Computed values

[r2SCAN] amorphous InGaZnO4 with a low mass density of 5.53 g cm⁻³, O atom (bonded to 4 In; 3.28 Å from the defect) at an O vacancy holding one H (charge +1; as H on metal; the missing O was bonded to 2 In, 1 Ga and 1 Zn; nearest metals Ga at 1.7 Å, Zn at 2.0 Å, In at 2.6 Å, In at 2.9 Å and Ga at 3.2 Å) (remark: such values missed their lab check; a learned potential made the glass): quadrupole coupling C_Q of ¹⁷O = 2.71 MHz, field-gradient asymmetry η = 0.51